hydroxylated monoclinic HfO2(-111) with terminal and bridging OH coverages of 2.3 and 2.3 per nm², in which 0.8 OH per nm² have been replaced by Br, lateral cell area of 1.31 nm² by r²SCAN+rVV10 -> number of cleaved back bonds in the supercell 0.0
InGaZnO4 with an amorphous structure, O atom (bonded to 1 In, 1 Ga and 1 Zn at 1.84 to 2.13 Å) (the lower in coupling of 2 such), melt-quench model no. 5, without defects by LAK on r²SCAN geometries (remark: such values missed their lab check; a learned potential made the glass) -> ¹⁷O quadrupolar coupling constant C_Q 3.35 MHz
Σ21 (4-21)[11-2] symmetric tilt grain boundary in CsCl-type NiAl by RPBE (remark: not checked against measurements) -> GB energy 1.039 J m⁻²
3C-SiC, pair made of a boron-on-carbon substitution and a boron-on-carbon substitution, lowest-energy configuration for each charge state by DD-r²SCAN (remark: not checked against measurements) -> relaxation volume in charge state 0 8.6 Å3, lower bound over defect orientations of the formation energy change per unit tensile biaxial strain in the (001) plane, defect charge 0 -249 meV/%, maximum dE_f/dε over defect orientations for biaxial tensile strain in the (001) plane, charge state 0 -11 meV/%, lowest slope of formation energy vs. tensile strain among defect orientations, uniaxial stress along [110], charge 0 -137 meV/%, strain derivative of the defect formation energy for uniaxial stress along [110] (tensile strain positive), charge state 0, maximum over defect orientations 125 meV/%
a-SiO2 with a surface OH coverage of 4.1 per nm², tricarbonyl(trimethylenemethane)ruthenium adsorbed on a full inhibitor layer of 2,2,6,6-tetramethyl-3,5-heptanedione (enol) (bound by Hthd + OH* → C11H19O2* + H2O; 1.4 per nm²), lateral cell area: 1.45 nm² by optB88-vdW//r²SCAN+rVV10 (remark: not checked against measurements; one patch of a glass that a learned potential made; the reference layer relaxed to a lower form; the slab has a lower form) -> energy change on adsorption of the intact molecule (negative if bound) -0.75 eV
amorphous Si3N4 film surface with NH2 and NH site densities of 4.3 and 4.3 nm⁻², respectively, RuO4 adsorbed on a full inhibitor layer of methanesulfonic acid (bound by MeSO3H + NH2* → CH3SO3* + NH3; 3.4 per nm²), lateral cell area: 1.16 nm² by transition-state theory on rev-vdW-DF2//r²SCAN+rVV10 (remark: not checked against measurements; one patch of a glass that a learned potential made; the slab has a lower form; with estimated vibrations) -> Arrhenius activation energy for molecular desorption (250 °C) 0.32 eV, log10 of the molecular desorption rate constant in s⁻¹ at 150 °C 11.6, log10 of the molecular desorption rate constant in s⁻¹ at 250 °C 12.4, log10 of the molecular desorption rate constant in s⁻¹ at 350 °C 12.8
Si(111):H with one H per top Si, etch step (*Si)3SiCl + Cl2(g) → (*Si)2SiCl2 + *SiCl (Cl2 breaking the Si-Si back bond), lateral cell area of 1.15 nm² by transition-state theory on RPBE//r²SCAN+rVV10 (remark: r2SCAN+rVV10 missed its lab check on barriers; a lower path may exist) -> lg(r/s⁻¹) per free surface site at 25 °C, starting from the gas at a pressure of 1 Torr -19.5, lg(r/s⁻¹) per free surface site at 250 °C, starting from the gas at a pressure of 1 Torr -10.1, lg(r/s⁻¹) per free surface site at 600 °C, starting from the gas at a pressure of 1 Torr -4.9
reaction Mo(acac)* + O* → Mo(CH3C(O)CC(CH3)O)* + OH* on Mo(110), acac: acetylacetonate by rev-vdW-DF2 (remark: the barrier may be far too high, as the path may not begin at the reactant's lowest pose) -> length of the breaking C-H bond in the transition state 1.62 Å, length of the forming H-O bond in the transition state 1.15 Å, absolute value of the transition-state imaginary frequency, frozen slab 1026 cm-1, net Bader charge of the adsorbate at the transition state -2.11 e, ZPE(TS) − ZPE(reactant state) -0.15 eV
O vacancy holding one H in amorphous In-Ga oxide (In:Ga = 3:1), two H–In bonds (1.86 Å, 2.14 Å), first O neighbour of H at 2.56 Å, defect in the 0 charge state by DFT (r2SCAN) (remark: a learned potential made the glass) -> Bader charge on H -0.44 e
the gas-phase dissociative ionization e⁻ + SiI(OMe)3 → SiI(OMe)2 + OCH3⁺ (rearranged) + 2 e⁻ by B2GP-PLYP-D3(BJ)//ωB97X-D3(BJ) (remark: not checked against measurements) -> thermodynamic threshold energy at 0 K 12.26 eV
reaction Cu(CF3C(O)CC(CF3)O)(vtms)* → Cu(vtms)* + CF3C(O)CC(CF3)O* on Cu(111), vtms: vinyltrimethylsilane, SiC5H12 by harmonic transition-state theory on r²SCAN+rVV10//rev-vdW-DF2 (remark: the same calculation in rev-vdW-DF2 missed its lab check on barriers; no saddle was found on the path) -> log10(k1/s⁻¹), forward step, T = 200 °C 11.0, log10(k1/s⁻¹), forward step, T = 300 °C 11.5, log10(k1/s⁻¹), forward step, T = 400 °C 11.9
two-atom system of uncharged Zn and Se in free space, lowest-energy electronic solution found, vs. two non-interacting atoms by scalar-relativistic Hartree-Fock (remark: not checked against measurements) -> two-body interaction energy at 1.2 Å separation 41.52 eV, two-body interaction energy at 1.3 Å separation 26.80 eV, two-body interaction energy at 1.4 Å separation 17.26 eV, two-body interaction energy at 1.5 Å separation 10.96 eV, two-body interaction energy at 1.6 Å separation 6.794 eV, two-body interaction energy at 1.8 Å separation 2.318 eV
neutral Na atom interacting with a second neutral Na atom in vacuum, lowest-energy electronic solution found, vs. two non-interacting atoms by scalar-relativistic LDA (remark: not checked against measurements) -> two-body interaction energy at 0.1 Å separation 9145.1 eV, two-body interaction energy at 0.125 Å separation 6420.1 eV, two-body interaction energy at 0.15 Å separation 4747.1 eV, two-body interaction energy at 0.2 Å separation 2865.2 eV, two-body interaction energy at 0.25 Å separation 1847.7 eV, two-body interaction energy at 0.3 Å separation 1228.7 eV
c-CCCCHCHCH/Rh(211) by rev-vdW-DF2 (remark: this method missed its lab check) -> E_form using CH4 gas and H2 gas as references 6.17 eV
Ti3SiC2 (P63/mmc), Al migration by the vacancy mechanism, on Si's site, paired with a vacancy of Si by PBEsol on r²SCAN geometries (remark: the same calculation in r2SCAN missed its lab check) -> diffusion activation energy at constant vacancy concentration 1.07 eV
β-Ga2O3 (space group C2/m) doped with 1.6×10²¹ cm⁻³ Zr (4.17% substitution on the Ga sublattice), neutral dopants periodically arranged on Cs sites with 6-fold oxygen coordination, undoped lattice constants from r2SCAN, SOC omitted by TASK on r²SCAN geometries (remark: the same calculation in HSE06 missed its lab check) -> height of the Fermi level above the valence band top 5.390 eV, upward shift of the absorption onset energy 1.347 eV, m*e,opt 0.501 mₑ, unscreened Drude plasma energy 2.09 eV
Cl-loss channel forming GeCl2⁻ in DEA to gaseous GeCl3 by r²SCAN-D4//ωB97X-D3(BJ) (remark: not checked against measurements) -> thermodynamic threshold energy at 0 K 0.60 eV
the gas-phase dissociative electron attachment e⁻ + NbO(NH2)2 → NbO(NH2)⁻ + NH2 by B2GP-PLYP-D3(BJ)//ωB97X-D3(BJ) (remark: not checked against measurements; a ground state's spin is unsure) -> thermodynamic threshold energy at 0 K 3.66 eV
gas-phase reaction [SrCl2]2 → 2 SrCl2 by PBE0-D3(BJ) (remark: not checked against measurements) -> enthalpy change of dissociation at 298 K 231.5 kJ/mol, entropy of reaction at 298 K and 1 bar 175 J/(mol K)
tetragonal PbTiO3, chlorine-on-oxygen substitution, 1b site, 1 Ti neighbours, mean distance 1.76 Å, μi = μi(elemental phase) by r²SCAN with HSE06 band edges (remark: not checked against measurements) -> defect formation enthalpy with the Fermi energy at midgap 1.83 eV, lowest-formation-energy charge state at midgap 1 e
pristine W(110), reaction [C3H8N]* + Hf(NMe2)4 → NMe2* + [C3H8N]Hf(NMe2)3* (Hf(NMe2)4 = tetrakis(dimethylamido)hafnium) at a full inhibitor layer of trimethylamine (bound by NMe3 → C3H8N* + ½ H2; 3.4 per nm²), less one molecule per cell,, lateral cell area: 1.48 nm² by r²SCAN+rVV10 (remark: not checked against measurements; an unconfirmed saddle) -> apparent activation energy relative to the separated reactants 1.13 eV, energy barrier with respect to the adsorbed state 2.03 eV
pristine Ir(111) surface, reaction WCl5 → WCl4* + Cl* (dissociative adsorption), 1.02 nm² slab cell by r²SCAN+rVV10 (remark: not checked against measurements) -> ΔE_ads before reaction (negative if bound) -3.77 eV, E(product) − E(separated reactants) -3.97 eV
surface reaction Al(CH3)2BrCl(a) → Al(CH3)BrCl(a) + CH3(a) over Al-terminated TiAl(110) (γ phase) by harmonic transition-state theory on r²SCAN+rVV10//rev-vdW-DF2 (remark: the same calculation in rev-vdW-DF2 missed its lab check on barriers; a lower path, on which other bonds change too, may exist; the slab's lower magnetic state isn't used) -> log10(k1/s⁻¹), forward step, T = 200 °C 0.5, log10(k1/s⁻¹), forward step, T = 300 °C 2.6, log10(k1/s⁻¹), forward step, T = 400 °C 4.1, log₁₀(k_−1/s⁻¹), reverse step, per site with θ = 1 for each reacting adsorbate, T = 300 °C -0.1
gaseous ZrF⁺, triplet, cation of: zirconium monofluoride by ωB97X-D3(BJ) -> zero-point vibrational energy (ZPVE) 0.046 eV, ωe 747 cm-1
H-terminated Si0.5Ge0.5(100)-(2×1) with one H per dimer atom, reaction Si-H* + Hf(NMe2)4 → Si-Hf(NMe2)3* + HNMe2 (ligand exchange on a hydrogen-ended surface), 1.22 nm² slab cell by transition-state theory on rev-vdW-DF2//r²SCAN+rVV10 (remark: not checked against measurements; a lower path may exist; one random arrangement of the alloy) -> log10 k (s⁻¹) for barrier crossing from the adsorbed state, 100 °C 6.5, log10 k (s⁻¹) for barrier crossing from the adsorbed state, 200 °C 7.9, log10 k (s⁻¹) for barrier crossing from the adsorbed state, 300 °C 8.8, log10 k (s⁻¹) for barrier crossing from the adsorbed state, 400 °C 9.4
gaseous tBuBr, name: tert-butyl bromide by r²SCAN-D4//ωB97X-D3(BJ) (remark: this method's mean absolute error is over its lab check's limit) -> IE_v 9.76 eV
gaseous Sc(NH2), name: amidoscandium by CCSD(T)//ωB97X-D3(BJ) (remark: not checked against measurements; spin-contaminated) -> first adiabatic ionization energy 6.49 eV, vertical electron affinity 0.21 eV, electron affinity E(optimized neutral) − E(optimized anion) 0.36 eV
aqueous cleavage of the Si-H bond of Si(SiH3)(PH2)(OH)-H (a cluster model of silicon with phosphorus) by F⁻, 1 M etchant, 3 more waters treated explicitly, associative channel by ωB97M-V/C-PCM//B3LYP-D4 (remark: this method missed its lab check) -> Gibbs free energy of association of the separated reactants into the reactant complex at 25 °C 19.2 kJ/mol, ΔG_TS1 relative to the sum of the isolated reactants (Si–F bond making, T = 25 °C) 36.7 kJ/mol, G(first intermediate, adduct) − G(separated reactants) at 25 °C 20.1 kJ/mol, second-intermediate free energy referenced to the free reactants (bond broken, entering group bonded to the centre, 25 °C) 69.9 kJ/mol, free energy at 25 °C of the third activated complex (2 hydrogen transfers) with the separated reactants taken as zero 71.9 kJ/mol, Gibbs energy ΔG of the post-reactive complex relative to the reactants at infinite separation (25 °C) -54.9 kJ/mol
amorphous In-Ga-Zn oxide (In:Ga:Zn = 4:2:3), O atom (bonded to 4 In; 3.39 Å from the defect) at an O vacancy (charge 0; the missing O was bonded to 3 In and 1 Zn; nearest metals In at 1.7 Å, In at 2.1 Å, Zn at 2.4 Å, In at 2.7 Å and Zn at 3.1 Å) by DFT (r2SCAN) (remark: not checked against measurements; a learned potential made the glass; it may ionize in a larger cell; with the core hole its sign may differ) -> initial-state contribution to the O 1s binding energy shift from the average over O atoms in the defect-free film 0.62 eV, O 1s binding energy shift in the initial-state approximation, relative to the same atom without the defect 0.02 eV
breakup of the free negative ion GeCl(OH)2⁻ into Ge(OH)2⁻ and Cl fragments by ωB97M-V//ωB97X-D3(BJ) (remark: not checked against measurements) -> fragmentation energy at 0 K 4.88 eV
Zr2Ir (I4/mcm), r2SCAN structure by r²SCAN + Boltzmann transport with a constant relaxation time (remark: this method missed its lab check on Hall coefficients for a constant mean free path; the lattice has imaginary phonons at 295 K in one or more functionals; the mean Hall coefficient's sign depends on the scattering that is assumed) -> ordinary low-field Hall coefficient RH for B ∥ a at 295 K (negative for electrons) 3.42 ×10⁻¹⁰ m³/C, low-field ordinary Hall coeff. (295 K, B ∥ c, n-type negative) -4.46 ×10⁻¹⁰ m³/C, orientation-averaged normal Hall coefficient at 295 K (low field, negative for n-type conduction) 0.796 ×10⁻¹⁰ m³/C
organosilicate glass (SiCOH) with one methyl group to each Si (modelled as Si22C22O33H66), one CO molecule, at one cell's lowest site, centred 1 Å from the nearest atom of the undisturbed glass, closest contact O to H 2.65 Å, at rest by r²SCAN+rVV10 (remark: the glass is a bond-switching model) -> sum of the net Bader charges of the molecule's atoms -0.01 e, length of the intramolecular bond (r_intra) 1.137 Å, largest shift in position of a host atom 3.31 Å, glass deformation energy E_def 0.05 eV